When Cr3Ge (Pm-3n) is calculated with PBEsol, the logarithmic mean energy of the phonons that couple is 29.6 meV, the London penetration depth without defects is 50 nm, the coherence length without defects is 567 nm and the product of λ and the phonons' mean square energy is 399 meV².